Computed values

amorphous HfO₂ with 6.7 OH groups/nm², surface Hf atom (bonded to 6 O, and to N of the adsorbate; 3.2 Å below the adsorbate-free surface's top heavy atom) beside intact adsorbed trimethyl(pyrrolidino)silane, adsorbed at a surface density of 0.84 × 10¹⁴ per cm² / PBEsol ΔSCF on r2SCAN+rVV10 geometries (remark: its lab check passed, but had no case like this; one small patch, and a learned potential made the glass; its calibration, in a metal, may not carry over; less sure for a transition metal in a compound) / Hf 4f7/2 XPS peak position on a binding-energy scale zeroed at the adsorbate-free surface's vacuum level and calibrated with one measured line: 20.44 eV